DFT results

Zr2SeS2 (C2/m), wavelength: 633, thickness: 200 by DFT-PBEsol => colour coordinate b* 1, CIELAB chroma C*_ab 2, solar absorption efficiency of a flat surface 54 %, T_vis (daylight, 200 nm thick film) 0.0 %, hyperbolic bandwidth 0.00 eV, reflectance contrast between polarisations at 633 nm 5 points
Tl2PbHfSe4 (C2/c), ion: Tl, by: vacancy, directions: 1 by a learned potential (on structures that it relaxed and DFT didn't) => E_m(V_Tl) along the lowest-barrier path (MLIP) 0.72 eV
Rh4GeP (P4/mmm), wavelength: 960, thickness: 10 by r2SCAN, from the optical spectrum => free-carrier plasma energy 6.87 eV
rock-salt ZrC by DFT (r2SCAN) => fully quasi-harmonic mean linear thermal expansivity at room temperature computed with r2SCAN 6.0 ppm/K, fraction of the positive thermal expansion cancelled by negative-Grüneisen phonons at room temperature (r2SCAN) 0.0 % [experiment: linear thermal expansion coefficient = 6.74 10⁻⁶/K (NaCl type, ceramic, 293 to 1273 K)]
BaZnPF (P4/nmm) by DFT (r2SCAN) => net magnetic moment μ 0.00 Bohr magnetons per atom
CsBa2I4Cl (I4/mcm) by r2SCAN, of the electrons alone => refractive index anisotropy (Δn) 0.014, index of refraction 1.885
AgBiSCl2 (Cmcm) by r2SCAN+D4 => formation energy -0.80 eV per atom
KPt2Be2 (I4/mmm) by DFT (r2SCAN) => cell volume per atom 18.2 Å³/atom
NaPt2S3 (R-3m) by r2SCAN+rVV10 => ρ 7.02 g cm⁻³, energy relative to the most stable decomposition products 11 meV atom⁻¹, cohesion energy 4.47 eV per atom
CuHg2Se (R-3m) by r2SCAN+rVV10 => net magnetic moment μ 0.00 Bohr magnetons per atom
CaCoGe2 (Cmcm) by DFT-PBEsol => cell volume per atom 17.8 Å³/atom
ScGe2F7 (Immm) by hybrid DFT (HSE06) => calculated lowest direct bandgap 5.08 eV
NaBa2TlPo4 (I-42m) by r2SCAN+rVV10 => minimum optical vibrational frequency 36 cm^-1, highest Γ-point phonon frequency including LO–TO splitting 144 cm^-1
Ga(NO2)(NO3)4 (C2) by r2SCAN+D4 => net magnetic moment μ 0.00 Bohr magnetons per atom
NbGeSb (P4/nmm) by DFT-PBEsol => electrical resistivity of a square nanowire 8 nm wide at room temperature 81.8 μΩ cm
Pd5AgP (P4/mmm) by r2SCAN+rVV10 => net magnetic moment μ 0.00 Bohr magnetons per atom
LuNiCd5 (Cmcm) by r2SCAN, at 300 K with vibrations => phonon-corrected volume V at room temperature from the r2SCAN meta-GGA 20.41 Å³/atom
LiSc2SbO6 (R3) by DFT (r2SCAN) => pressure coefficient of the mean refractive index -0.42 10⁻³ per GPa, maximum stress-optic coefficient 4.79 per TPa, highest AO figure of merit for longitudinal acoustic waves 0.76 10⁻¹⁵ s³/kg, maximum Brillouin figure of merit n⁷p²/(ρv) 20.0 10⁻⁹ m² s/kg
Ti2CSb (P6_3/mmc) by DFT (r2SCAN) => line resistivity at 8 nm linewidth and 300 K (square cross-section, r2SCAN) 31.0 μΩ cm
wurtzite GeSi by r2SCAN+rVV10 => highest hole effective mass in any crystal direction 0.52 m_e, splitting between the top two valence bands at the VBM 0.00 eV, smallest splitting between the lowest and next conduction bands near the conduction band minimum 0.26 eV, minimum splitting between the top two valence bands near the VBM 0.00 eV, complexity factor N_v*K* for electrons 13.3
NaLiBr2 (Pmc21) by r2SCAN, for one domain at 0 K => magnitude of the longitudinal piezoelectric coefficient d_33 along c 61.9 pC/N
AcTe2Se (Cmcm), no spin by r2SCAN+rVV10 => ρ 7.37 g cm⁻³, cohesion energy 4.36 eV per atom, N(E_F) 0.168 per eV per atom
Cs2SrSb2O7 (C2/c) by DFT (r2SCAN) => cell volume per atom 20.6 Å³/atom
YThPd2Sn2 (P3m1) by DFT (r2SCAN) => cell volume per atom 23.5 Å³/atom